DFT results

According to optB88-vdW, a CrCo5(010) slab [Cm] (d_slab = 6.2 Å) (remark: doubtful: the cells may be in different spin or electronic states, so their differences needn't come from the stated change) has a net moment of 1.1 μB per atom.
According to HSE06, an I substitutional on Te (I_Te) (site 3 of 4) in Hg3SeTe2 [P3m1] (1-in-16 replacement) (remark: doubtful: it includes the strain energy of another functional's geometry) has a substitution energy of -0.1 eV.